Calculated properties

chalcopyrite CuInSe₂ [I-42d], (110) surface plane, 6.1 Å thick film; hybrid DFT (HSE06); theoretical smallest direct gap 1.858 eV [expt.: bulk CuInSe2 (I-42d): band gap = 1.04 eV (298 K)]
Tl₂O [R-3m], free-standing 2D crystal, 4 monolayers; r2SCAN+D3(BJ); theoretical smallest direct gap 1.045 eV
B1 MgSe, (001) surface plane, 13.6 Å thick film; HSE06@PBE; theoretical smallest direct gap 3.084 eV [expt.: bulk MgSe (zincblende, F-43m): band gap = 4.0 eV]
rock-salt NaCl [Fm-3m], (001) surface, 8.4 Å film; HSE06@PBE; theoretical smallest direct gap 6.347 eV [expt.: bulk NaCl (NaCl structure, Fm-3m): band gap = 8.6 eV]
SnGeSe₂ [Pmc2₁], free-standing 2D crystal, 2 monolayers; PBE0@PBE; theoretical smallest direct gap 2.136 eV
wurtzite GaN [P63mc], (10-10) surface, 11.0 Å film; GLLB-SC; theoretical smallest direct gap 3.047 eV [expt.: bulk GaN (2H, P63mc): band gap = 3.4 eV]
BiSb [P2₁/m], (010) surface plane, 6.7 Å thick film; HSEsol; theoretical smallest direct gap 0.853 eV
SnGeO₄ [P-42₁m]; PBE0@PBE; theoretical smallest direct gap 3.548 eV